Calculated properties

| Formula | Functional | Remark | Result |
|---|---|---|---|
| 2D heterostructure In2Se3-tet/MgAl₂Se₄ | r2SCAN+rVV10 with HSE06 band edges | - | conduction band offset E_c(In₂Se₃-tet) − E_c(MgAl₂Se₄) -0.730 eV |
| 2D heterostructure Mo₀.₇₅W₀.₂₅S₂/WS₂ | r2SCAN+rVV10 with HSE06 band edges | - | conduction band offset E_c(Mo₀.₇₅W₀.₂₅S₂) − E_c(WS₂) -0.270 eV |
| 2D heterostructure HfSSe/PtTeSe | r2SCAN+rVV10 with HSE06 band edges | - | conduction band offset E_c(HfSSe) − E_c(PtTeSe) -0.265 eV |
| WTe2 on MoSeS | r2SCAN+rVV10 with HSE06 band edges | - | conduction band offset E_c(WTe₂) − E_c(MoSeS) 0.694 eV |
| 2D heterostructure GeS/PtSSe | r2SCAN+rVV10 with HSE06 band edges | - | conduction band offset E_c(GeS) − E_c(PtSSe) 0.712 eV |
| GaSe on BiOI | r2SCAN+rVV10 with HSE06 band edges | - | conduction band offset E_c(GaSe) − E_c(BiOI) 1.441 eV |
| 2D heterostructure HfS₃/SnS₂ | r2SCAN+rVV10 with HSE06 band edges | - | conduction band offset E_c(HfS₃) − E_c(SnS₂) 0.272 eV |
| 2D heterostructure Mo₀.₅W₀.₅Se₂/WTe₂ | r2SCAN+rVV10 with HSE06 band edges | - | conduction band offset E_c(Mo₀.₅W₀.₅Se₂) − E_c(WTe₂) -0.079 eV |
| 2D heterostructure Sb₂Te₂Se/HfS₂ | r2SCAN+rVV10 with HSE06 band edges | - | conduction band offset E_c(Sb₂Te₂Se) − E_c(HfS₂) 0.300 eV |
| WSSe on PtTeS | r2SCAN+rVV10 with HSE06 band edges | unreliable, as it has next to no gap | conduction band offset E_c(WSSe) − E_c(PtTeS) 1.707 eV |
| 2D heterostructure MoSeTe/In2Se3-oct | r2SCAN+rVV10 with HSE06 band edges | unreliable, as it has next to no gap | conduction band offset E_c(MoSeTe) − E_c(In₂Se₃-oct) 1.473 eV |
| 2D heterostructure WSi₂N₄/Mo₀.₂₅W₀.₇₅S₂ | r2SCAN+rVV10 with HSE06 band edges | - | conduction band offset E_c(WSi₂N₄) − E_c(Mo₀.₂₅W₀.₇₅S₂) 0.967 eV |
| 2D heterostructure GaGeTe/HfSeS | r2SCAN+rVV10 with HSE06 band edges | - | conduction band offset E_c(GaGeTe) − E_c(HfSeS) 0.913 eV |
| 2D heterostructure WSi₂N₄/Mo₀.₅W₀.₅Te₂ | r2SCAN+rVV10 with HSE06 band edges | - | conduction band offset E_c(WSi₂N₄) − E_c(Mo₀.₅W₀.₅Te₂) 0.600 eV |
| WSi2N4 on Mo0.75W0.25Te2 | r2SCAN+rVV10 with HSE06 band edges | - | conduction band offset E_c(WSi₂N₄) − E_c(Mo₀.₇₅W₀.₂₅Te₂) 0.650 eV |
| 2D heterostructure WSTe/phosphorene | r2SCAN+rVV10 with HSE06 band edges | - | conduction band offset E_c(WSTe) − E_c(phosphorene) 0.785 eV |
| MoSSe on PtSeTe | r2SCAN+rVV10 with HSE06 band edges | - | conduction band offset E_c(MoSSe) − E_c(PtSeTe) 0.096 eV |
| 2D heterostructure SnS₂/Mo₀.₇₅W₀.₂₅S₂ | r2SCAN+rVV10 with HSE06 band edges | - | conduction band offset E_c(SnS₂) − E_c(Mo₀.₇₅W₀.₂₅S₂) -0.838 eV |
| 2D heterostructure PtSeTe/SnS₂ | r2SCAN+rVV10 with HSE06 band edges | unreliable, as it has next to no gap | conduction band offset E_c(PtSeTe) − E_c(SnS₂) 0.949 eV |
| 2D heterostructure MoTeSe/MoSeTe | r2SCAN+rVV10 with HSE06 band edges | - | conduction band offset E_c(MoTeSe) − E_c(MoSeTe) -0.684 eV |
| 2D heterostructure Mo₀.₅W₀.₅Te₂/HfS₂ | r2SCAN+rVV10 with HSE06 band edges | unreliable, as it has next to no gap | conduction band offset E_c(Mo₀.₅W₀.₅Te₂) − E_c(HfS₂) 1.126 eV |
| 2D heterostructure CdI₂/Cu₂WS₄ | r2SCAN+rVV10 with HSE06 band edges | - | conduction band offset E_c(CdI₂) − E_c(Cu₂WS₄) 0.325 eV |
| 2D heterostructure WSeTe/Mo₀.₅W₀.₅Se₂ | r2SCAN+rVV10 with HSE06 band edges | - | conduction band offset E_c(WSeTe) − E_c(Mo₀.₅W₀.₅Se₂) 0.452 eV |
| 2D heterostructure Mo₀.₇₅W₀.₂₅Se₂/HfSe₂ | r2SCAN+rVV10 with HSE06 band edges | - | conduction band offset E_c(Mo₀.₇₅W₀.₂₅Se₂) − E_c(HfSe₂) 0.962 eV |